ordered Ge0.5Si0.5C (Ama2), (100) surface, 13.2 Å thick layer | rMS-RPBEl | work function 4.6 eV
HfNb2Sn2Zr (I4mm), (100) surface, 8.0 Å thick layer | SOGGA | work function 4.2 eV
CaMgPd, (100)-oriented slab, ≈14 Å thick, Mg → Cd substitution at the outermost Mg sites | SG4 | work function 3.8 eV
As2GeNi5, (001)-oriented slab, around 11 Å in thickness, indices relative to the ordered structure's axes, outermost As exchanged for Bi | HSE12s+SOC | work function 4.3 eV
Y3PS2 (P-3m1), (10-10) surface, 13.5 Å film | PBEsol | work function 3.4 eV
InNSc2 (Cmcm), (001) surface, 9.0 Å thick layer | MS1 | work function 3.3 eV
HfS2Se2Ta (C2/m), ultrathin sheet, number of layers: 4 | LDA | work function 5.3 eV
BiCu, ultrathin sheet | r2SCAN | work function 3.8 eV
FeNi3Pd (P-1), (100) surface, 8.2 Å thick layer | PBEsol | work function 4.7 eV
V7W6 (R-3m), (10-11) surface, 8.4 Å thick layer | SG4 | work function 4.2 eV
FeCr2S4 (C2/m), (001) surface, 10.2 Å film | PBEsol (remark: doubtful: the result may have an error that comes from the set-up or the analysis) | work function 5.0 eV
Pt3Rh (Pm-3m), (111) surface, 6.7 Å thick layer | PBEsol | work function 5.7 eV
CoMoNi2, (001)-oriented slab, thickness ≈ 8 Å, indexed as {0001} in the underlying hexagonal cell, Ir substituted for the outermost Co | PBEsol | work function 5.3 eV
RhS8Sb3 (R-3m), ultrathin sheet, number of layers: 2 | LDA | work function 5.4 eV
ScPdGa (Pnma), (001) surface, 15.0 Å film | PBEsol | work function 4.6 eV
BaPdGa, (110) film, about 10 Å thick (on the ordered crystal's own axes) | WC | work function 1.5 eV